atomic Br adlayer on Si-terminated Mo<sub>5</sub>Si<sub>3</sub>(110), simulation cell of 1.01 nm² in the surface plane
functional: rev-vdW-DF2
remark: not checked against measurements
mean formation energy per adsorbate at 1.0 per nm², against Br<sub>2</sub>(g): -2.23 eV
mean formation energy per adsorbate at 2.0 per nm², against Br<sub>2</sub>(g): -2.21 eV
mean formation energy per adsorbate at 3.0 per nm², against Br<sub>2</sub>(g): -2.18 eV
mean formation energy per adsorbate at 5.0 per nm², against Br<sub>2</sub>(g): -1.96 eV
mean formation energy per adsorbate at 6.0 per nm², against Br<sub>2</sub>(g): -1.89 eV
mean formation energy per adsorbate at 7.0 per nm², against Br<sub>2</sub>(g): -1.80 eV

amorphous TiO<sub>2</sub> surface bearing 4.1 OH groups per nm², tricarbonyl(trimethylenemethane)ruthenium adsorbed on a full inhibitor layer of 3-hexyne (bound by hexyne + H* → C6H11*; 2.7 per nm²), lateral cell area: 1.46 nm²
functional: optB88-vdW//r²SCAN+rVV10
remark: not checked against measurements; one patch of a glass that a learned potential made
molecular ΔE<sub>ads</sub> (negative for binding): -0.66 eV

an adlayer of CH3CH(CH2)CH3 on Al-terminated Al3Ti(110), 1.4 nm² cell
functional: r²SCAN+rVV10//rev-vdW-DF2
remark: not checked against measurements; lies above a mixture of thinner and denser layers in rev-vdW-DF2
E<sub>form</sub> per adsorbate (mean, 1.4 nm⁻², reference states CH<sub>4</sub>(g), H<sub>2</sub>(g)): 2.59 eV
E<sub>form</sub> per adsorbate (mean, 2.1 nm⁻², reference states CH<sub>4</sub>(g), H<sub>2</sub>(g)): 2.58 eV

amorphous gallium zinc oxide with Ga:Zn = 1:1
functional: r²SCAN
remark: a learned potential made the glass
percentage of Ga atoms with coordination number 4: 81 %
percentage of Ga atoms with coordination number 5: 18 %
percentage of Ga atoms with coordination number 6: 0 %

an adatom of Ti on free-standing monolayer 1T-ZrS2
functional: HSE06
remark: such sites, shapes and spins missed their lab check
vertical height of Ti above the outermost atomic layer of the monolayer, charge state +1: 0.95 Å
Bader charge of the Ti atom in charge state +1: 1.37 e
spin magnetic moment per supercell, charge state 0: 2 μ_B
Ti–S bond length to the nearest neighbor (q = 0): 2.33 Å
vertical height of Ti above the outermost atomic layer of the monolayer, charge state 0: 0.90 Å
Bader charge of the Ti atom in charge state 0: 1.34 e

Hf<sub>0.5</sub>Zr<sub>0.5</sub>O<sub>2</sub> (polar orthorhombic Pca2₁) doped with Y on 6.25% of the cation sublattice and charge-balanced by vacancies on 1.56% of O sites, (111) film, biaxial strain ε = +3%, one Hf<sub>15</sub>Zr<sub>15</sub>Y<sub>2</sub>O<sub>63</sub> quasirandom cell, lowest-lying unconstrained +P to −P path found, 32 f.u.
functional: PBEsol
remark: not checked against measurements
polarization switching barrier: 3.3 meV per formula unit

wurtzite AlN co-doped with Be (25% of cation sites) and Ti (25% of cation sites), zero external stress, random alloy modelled by one Al<sub>24</sub>Be<sub>12</sub>Ti<sub>12</sub>N<sub>48</sub> SQS
functional: r²SCAN+rVV10
mean Z* of N normal to the c axis: -2.72 e
average cc component of the Born effective charge tensor of N: -2.96 e

clean Mo(110), reaction Mo(C6H6)2 → C12H11Mo* + H* (by C-H scission) at a full inhibitor layer of bis(dimethylamino)dimethylsilane (bound by SiMe2(NMe2)2 → SiC6H17N2* + ½ H2; 2.0 per nm²), 1.54 nm² supercell, gas pressure 10 Pa
functional: transition-state theory on r²SCAN+rVV10
remark: not checked against measurements; a structure isn't fully relaxed; an unconfirmed saddle; assumes that the H is carried off; the inhibitors move aside, over an unknown barrier; with estimated vibrations
lg(r<sub>net</sub> / s⁻¹) per site, competing pathways excluded, T = 150 °C: -12.1
lg(r<sub>net</sub> / s⁻¹) per site, competing pathways excluded, T = 250 °C: -10.0
lg(r<sub>net</sub> / s⁻¹) per site, competing pathways excluded, T = 350 °C: -8.5

amorphous SiO<sub>2</sub> bearing 4.1 OH groups per square nanometer, Cl atom (in Cl3Si2; bonded to Si; one of 3 alike) of the adsorbed product of the step O-H* + (O)2Si(SiCl3)Cl* → (O)3Si(SiCl3)* + HCl (earlier: Si2Cl6 binds at O-H and loses Cl as HCl, then the grafted group loses Cl as HCl to another O-H; SiCl3 = trichlorosilyl), at a coverage of 0.69/nm²
functional: HSE06 ΔSCF on r²SCAN+rVV10 geometries
remark: its lab check passed, but had no case like this; one small patch, and a learned potential made the glass; the surface is metastable, as it has a lower form; the product may have lower forms
binding energy E<sub>b</sub> of the chlorine 2p3/2 level with respect to the vacuum level of the surface without adsorbates (calibrated to one measured line): 205.91 eV

B1-phase Al<sub>0.75</sub>Sc<sub>0.25</sub>N with Gd occupying 2.08% of cation sites, zero external stress, random alloy modelled by one Al<sub>35</sub>Sc<sub>12</sub>GdN<sub>48</sub> SQS
functional: r²SCAN+rVV10
remark: not checked against measurements
a: 4.197 Å

low-density amorphous InGaZnO<sub>4</sub> (5.53 g/cm³), O atom (bonded to 3 In; 2.70 Å from the defect) at an O vacancy (charge 0; the missing O was bonded to 3 In and 1 Ga; nearest metals In at 1.5 Å, Ga at 1.8 Å, In at 2.6 Å, In at 2.7 Å and Ga at 3.2 Å)
functional: HSE06 on r²SCAN geometries
remark: such values missed their lab check; a learned potential made the glass; includes a lasting rearrangement of the glass
NQCC C_Q for ¹⁷O: 3.05 MHz

Ge-O bond rupture in the SiGe-oxide model cluster GeF<sub>3</sub>-OSiH<sub>3</sub> by the F⁻ anion in aqueous media, plus 3 explicit H2O, etchant conc. 1 M, proceeding associatively
functional: ωB97M-V/SMD//B3LYP-D4
remark: this method missed its lab check
Gibbs energy of activation at 25 °C taken as the largest increase from the reactants or any preceding minimum: 41.2 kJ/mol
log10 of the Eyring rate constant per bond (s⁻¹) at 25 °C and 1 M etchant: 5.6

perovskite SrTiO<sub>3</sub> with 2 substitutional Y_Ti and 1 V_O in 8 formula units, most stable configuration found, fully relaxed cell, P1 symmetry
functional: r²SCAN+rVV10
remark: not checked against measurements
proportion of the valence band edge derived from oxygen states: 0.96
CBM Ti fraction: 0.83
CBM O fraction: 0.09
CBM Y fraction: 0.05

the Σ11 (113)[1-10] symmetric tilt grain boundary in diamond-cubic Ge
functional: PBEsol
remark: not checked against measurements
grain boundary formation energy: 0.345 J/m²

CCHCHC(CH)CHC(ads) → CCHCHC(C)CHC(ads) + H(ads) on the Rh(111) surface
functional: r²SCAN+rVV10//rev-vdW-DF2
remark: not checked against measurements; the slab's lower magnetic state isn't used
reaction energy with each species adsorbed separately: -0.17 eV

amorphous Ga<sub>2</sub>O<sub>3</sub>, O vacancy holding one H (charge 0; as H on metal; the missing O was bonded to 3 Ga; nearest metals Ga at 1.9 Å, Ga at 2.0 Å, Ga at 2.4 Å, Ga at 3.4 Å and Ga at 3.6 Å)
functional: LAK on r²SCAN geometries
remark: not checked against measurements; a learned potential made the glass; it may ionize in a larger cell; this form is never the stable one in HSE06
square root of the second central moment of the full EPR spectrum due to In, Ga and H hyperfine interactions: 189.4 mT
RMS field spread σ<sub>B</sub> of the whole In, Ga and H EPR hyperfine pattern about its center of gravity (largest single-nucleus contribution excluded): 53.3 mT
normalized participation ratio of the spin density (~180-atom cell): 0.028

gas-phase reaction SnHF⁻ → SnF + H⁻
functional: ωB97M-V//ωB97X-D3(BJ)
remark: not checked against measurements
ΔE<sub>diss</sub>(0 K): 2.91 eV

isolated neutral V–As diatomic system, vs. E<sub>cm</sub>, classical scattering on the repulsive part of V(r), lowest state found
functional: scalar-relativistic PBE0
remark: not checked against measurements
MTCS at 100 eV: 3.76 Å²
MTCS at 300 eV: 2.30 Å²
MTCS at 1000 eV: 1.15 Å²
MTCS at 3000 eV: 0.583 Å²

D024 HfPd<sub>3</sub>, r2SCAN lattice parameters and atomic positions
functional: HSE06 + Boltzmann transport with a constant mean free path
remark: the same calculation in r2SCAN missed its lab check; a component's sign depends on the scattering that is assumed
normal Hall coefficient at 295 K (low field along a, negative for n-type conduction): -3.02 ×10⁻¹⁰ m³/C
low-field ordinary R<sub>H</sub> (295 K, H ∥ c): 15.7 ×10⁻¹⁰ m³/C
ordinary R<sub>H</sub> at 295 K (low-field limit, directional average, negative if electron-like): 3.22 ×10⁻¹⁰ m³/C

bixbyite In<sub>2</sub>O<sub>3</sub> [Ia-3, cubic], Na atom occupying an In lattice site, -2 charge state, on the 6-fold coordinated In site (In–O = 2.18 Å)
functional: r²SCAN
average Bader charge of 6 O atoms 2.3 Å from the defect center: -1.29 e
average Bader charge of 6 In atoms 3.3 Å from the defect center: 1.93 e
average Bader charge of 3 In atoms 3.8 Å from the defect center: 1.92 e

Zr substituting for Al at the Σ9 (221)[1-10] symmetric tilt grain boundary in CsCl-type NiAl, one Zr atom per 0.25 nm² of boundary, pulled along its normal at 0 K with the lateral lattice held, 56-site bicrystal 4.0 Å across at its narrowest with boundaries 14 Å apart
functional: RPBE
remark: not checked against measurements; a lower structure of the boundary may exist; too small to tell from the scatter between runs
ideal tensile strength change vs. pristine GB: 1.1 %

gaseous SiCl3(NH3), name: amminetrichlorosilicon
functional: r²SCAN-D4//ωB97X-D3(BJ)
remark: not checked against measurements
IE_v: 7.87 eV
adiabatic ionization energy: 5.45 eV
vertical electron affinity (VEA): 1.00 eV
adiabatic electron affinity EA_ad (anion fragments into a weakly bound complex): 2.61 eV
vertical detachment energy (VDE) of the anion as a loosely bound fragment complex: 3.72 eV

the gas-phase ion-pair formation e⁻ + ZnCl(dmp) → ZnCl⁻ + dmp⁺ (rearranged) + e⁻, dmp: 3-dimethylaminopropyl
functional: B2GP-PLYP-D3(BJ)//ωB97X-D3(BJ)
remark: not checked against measurements
0 K thermochemical threshold energy: 6.39 eV

an isolated pair of neutral Ca and Te atoms, lowest electronic state found, positive if the Te end is positive
functional: scalar-relativistic r²SCAN
net electric dipole at a pair distance of 1.2 Å: -1.26 D
net electric dipole at a pair distance of 1.3 Å: -1.59 D
net electric dipole at a pair distance of 1.4 Å: -1.59 D
net electric dipole at a pair distance of 1.5 Å: -0.62 D
net electric dipole at a pair distance of 1.6 Å: -1.33 D
net electric dipole at a pair distance of 1.8 Å: -4.12 D